Computed values

We ran PET-OMAD-S (machine-learned potential) on a neutral Pd-site vacancy (V_{Pd}) in Pd4Au3Al (space group No. 139) (32-atom cell, chemical potentials of the pure elements) and found that its formation energy is 1.31 eV.
When neutral O in an interstitial position (O_{i}) in Hf2Se3Te (space group No. 6) (simulation box of 24 atoms) is calculated with rev-vdW-DF2, the calculated widest gap near the Fermi level is 0.451 eV and the calculated gap between filled and empty levels is 0.451 eV.